formula	space group	case	functional	result
tetragonal Al4SnSb2Te	I-42m, No. 121	-	HSE06+D3	calculated minimum direct energy gap 1.69 eV; calculated band gap with SOC 1.37 eV; density 4.35 g/cm³; energy above the convex hull of competing phases 57 meV per atom
cubic Ta2MnOs	Fm-3m, No. 225	(331) facet	r2SCAN	E_surf 2.7 J/m2
orthorhombic Cs2NiAs2	Cmcm, No. 63	(100) facet	r2SCAN+rVV10	semilocal ionization energy 2.51 eV; EA (semi-local DFT) 1.97 eV
A15 Mo3Pt	Pm-3n	(210) surface	r2SCAN+rVV10	WF 4.6 eV